| Compound | System | Theory | Remark | Result |
|---|---|---|---|---|
| O vacancy with 2 of its neighboring O swapped for 2 N, near the a-Al$_{2}$O$_{3}$/a-InGaZnO$_{4}$ interface | 6.4 Å from interface 1 on the amorphous InGaZnO$_{4}$ side | HSE06 | one site in one model; shallow levels aren't counted; a nearby site is lower; a lower state of another sort isn't counted; includes a wider rearrangement of the stack; a more oxidized form may be more stable | stable charge state at the a-InGaZnO$_{4}$ VBM 6 e |
| Zn_Hf point defect close to the interface of amorphous HfO$_{2}$ on amorphous InGaZnO$_{4}$ | site in the amorphous HfO$_{2}$ film, 2.6 Å off interface 2, CN = 6 (O) | TASK | one site in one model; shallow levels aren't counted; includes a wider rearrangement of the stack | stable charge state at the a-InGaZnO$_{4}$ VBM 1 e; most stable charge state when E$_{F}$ lies at the CBM of a-InGaZnO$_{4}$ -2 e |
| interstitial Ga near the interface of amorphous SiO2 on amorphous InGaZnO4 (model 2) | 2.3 Å into the amorphous SiO2 from interface 2, bonded to 4 O at charge +3, bonded to 1 O at charge +1 | TASK | one site in one model; shallow levels aren't counted; its depth differs with its charge | stable charge state at the a-InGaZnO$_{4}$ VBM 3 e; most stable charge state when E$_{F}$ lies at the CBM of a-InGaZnO$_{4}$ 1 e |